First-principles data

PBE+D3(BJ) gives Li2H2SeO5 (P2_1, no. 4) a formation energy of -1.38 eV per atom. In the lab, Li2H2SeO5 (P21) shows a formation enthalpy of -1420 kJ/mol (single crystal, 298.15 K, solution calorimetry).
RPBE predicts that a slab cut parallel to the (100) plane of VO2 (vanadium dioxide) (about 11 Å thick, with Se for the outermost O) has a density of states within about 0.2 eV of the Fermi level of 0.472 states/eV per atom, a spin polarisation near the Fermi level of 79.40 % and a largest spin moment on one atom of 1.320 μB.
r2SCAN+rVV10 predicts that a 2D slab of Hf3S5Te (Cm, no. 8) (1 layer) has an electron affinity of 4.97 eV.
MACE-MPA-0 (machine-learned potential) predicts that AlCoRuTa (P4mm, no. 99) has a bulk modulus of 223 GPa.